Ca₃CdO₄ (Cmmm) by PBEsol => lowest zone-center optical phonon frequency (negative if imaginary) 108.1 cm^-1, mean electronic dielectric constant ε∞ 4.290, polarization-averaged long-wavelength refractive index 2.071
Ga7As6Sb (I-4m2) by GFN1-xTB (tight binding) => single-crystal elastic constant C44 32.95 GPa
indium mononitride (P6₃/mmc) by PET-OMat-S (machine-learned potential) => E_form 0.5 eV/atom [lab value: InN (P63mc): formation enthalpy -4.8 kcal/mol (298 K)]
Ti₃WC₄ (Pm3̄m) by PBE => theoretical band gap 0.0 eV